formula; space group; system; lab value; method; remark; result
Hg2Zn5S6Te; R3m; -; -; PBEsol; -; V/N 22.1 Å3/atom
ordered AlSe0.5S0.5; No. 156; at the lattice parameters of Ga2SeS; -; HSE06@PBE; -; calculated lowest direct bandgap 2.869 eV
SnCO4; No. 125; -; -; SevenNet-l3i5 (machine-learned potential); -; V/N 9.0 Å3/atom
Nb8C3N5; No. 38; -; -; AM05; -; electronic DOS in a window of about ±0.4 eV centered on the Fermi energy 0.423 states/eV per atom
YInN2; P-3m1; at 2 GPa; -; PBEsol; -; V/N 13.3 Å3/atom
HfTaC2 (hafnium tantalum carbide); No. 115; under biaxial strain of +2% in the (100) plane; -; PET-OMat-S (machine-learned potential); -; V/N 15.3 Å3/atom
Zr3Si3N8; R3; -; -; PBEsol; -; "lattice constant a 9.181 Å; length of lattice vector c 6.699 Å; density ρ 4.788 g/cm³; mean nearest-neighbour (NN) spacing 1.811 Å; minimum first-shell coordination distance d_min of Si 1.718 Å; longest Si–neighbour distance in the first coordination sphere 1.812 Å"
GaAlAsSb; P3m1; -; -; PBE; -; "C33 118.1 GPa; C44 26.75 GPa; polycrystalline Poisson's ratio ν (Hill average) 0.247; HV (empirical estimate) 4.996 GPa; longitudinal sound velocity vl (polycrystalline) 4.644 km/s; polycrystalline transverse sound velocity 2.693 km/s"
intermetallic LuCeSn6; No. 123; -; -; PBE; -; net spin moment 0.10 Bohr magnetons per atom
Ga2ScB3P6; No. 156; -; -; PW91; -; V/N 16.8 Å3/atom
Bi2Sb4Se6Te3; -; sheet, -1.2% biaxial strain in its plane; -; PBE+D3(BJ); -; harmonic average of the effective mass of holes over crystal directions 1.103 m0
GaInBAs3; No. 186; -; -; vdW-DF-C09; -; electronic DOS in a window of about ±0.4 eV centered on the Fermi energy 0.397 states/eV per atom
WS2 (tungsten sulfide); -; two-dimensional (2D) nanosheet; -; LDA; -; calculated bandgap 1.99 eV
MgZnSSe; No. 160; -; -; GLLB-SC; -; harmonic average of the effective mass of holes over crystal directions 0.380 m0
ordered In0.5Ga0.5N; No. 156; under biaxial strain of -1% in the (0001) plane; -; GFN1-xTB (tight binding); without LO-TO splitting; highest phonon wavenumber at q = 0 (without LO–TO splitting) 471 cm⁻¹
GaAlPSb; No. 160; -; -; PET-OMat-S (machine-learned potential); doubtful: it includes the strain energy of another functional's geometry; E_form -0.22 eV atom⁻¹
HfZr2TiO8; I-4; -2% uniaxial strain along [110]; -; PBEsol; -; "strain energy per atom -0.195 meV per atom; uniaxial tensile stress (negative in compression) -0.184 GPa"
ZrNbCN; No. 123; uniaxially strained by -1% along [001]; -; r2SCAN; -; V/N 11.7 Å3/atom
NiF2 (nickel fluoride); -; two-dimensional (2D) nanosheet; -; TPSS; -; ionisation energy 7.45 eV
Pb3C2Ge; P63mc; -; -; LDA; doubtful: the average over energy may be far from the value at the Fermi level itself, and can even change the other way; electronic DOS in a window of about ±0.4 eV centered on the Fermi energy 0.304 states/eV per atom
ordered W0.5Mo0.5Se2; No. 187; (0001) plane strained biaxially by +3.6%, remaining dimensions unchanged; -; GFN1-xTB (tight binding); -; "strain energy per atom 26.45 meV per atom; half-trace of the in-plane stress tensor (compression negative) 5.698 GPa"
Na3SbAs2Cl2; No. 42; at 4.5 GPa; -; PBEsol; -; V/N 20.7 Å3/atom
GaBNP; No. 187; -; -; rev-vdW-DF2; -; "lattice constant a 3.504 Å; length of lattice vector c 6.609 Å; density ρ 2.967 g/cm³; mean nearest-neighbour (NN) spacing 2.023 Å"
Ta2O5; Pmmn; +2.25% biaxial strain in the (001) plane; unstrained Ta2O5 (phase not stated): density 8.2 g/cm³ (printed as specific gravity); PBEsol; -; "lattice constant a 3.932 Å; unit cell dimension b 13.31 Å; length of lattice vector c 3.856 Å; density ρ 7.274 g/cm³; mean nearest-neighbour (NN) spacing 1.960 Å; minimum first-shell coordination distance d_min of Ta 1.928 Å"